Formula	Symmetry	Case	Functional	Result
Ca2BaP2	P-3m1, trigonal	-	hybrid DFT (HSE06)	lattice constant a 4.765 Å; lattice constant c 7.844 Å; density 3.009 g/cm³; mean distance to the nearest neighbour 2.978 Å; mean distance from Ba to its 6 nearest neighbours 3.416 Å
NbPtAl2	P4/mmm	+1.5% uniaxial strain along [001]	DFT (r2SCAN)	lattice constant a 2.898 Å; lattice constant c 7.397 Å; density 9.139 g/cm³; mean distance to the nearest neighbour 2.705 Å; shortest distance from Nb to its first shell of neighbours 2.879 Å; longest distance from Nb to its first shell of neighbours 2.898 Å
Cu2ZnSiSe2Te2	Fmm2	+2% uniaxial strain along [001]	DFT (r2SCAN)	lattice constant a 8.031 Å; lattice constant b 8.161 Å; lattice constant c 11.69 Å; density 5.496 g/cm³; mean distance to the nearest neighbour 2.435 Å; shortest distance from Cu to its first shell of neighbours 2.419 Å
TlOCl	Pmmn	-	r2SCAN+D3(BJ)	lattice constant a 3.686 Å; lattice constant b 4.208 Å; lattice constant c 8.158 Å; density 6.715 g/cm³; mean distance to the nearest neighbour 2.346 Å; mean distance from Tl to its 6 nearest neighbours 2.385 Å